Simulation summary

According to DFT-PBEsol, the band of the Si-O stretch of OH bonded to Ru and Si (one mode per cell) at the reacting site after the step O-Ru(C5H5)* + H2O → O-Ru(OH)* + CpH (earlier: RuCp2 binds at O-H and loses Cp as CpH) on low-cristobalite SiO2(101) (single-silanol coverage: 4.9 nm⁻²) (cell area 1.6 nm²) (remark: not checked against measurements; the product may have lower forms) has an infrared intensity (per cell, field normal to the surface) of 3.2 km/mol.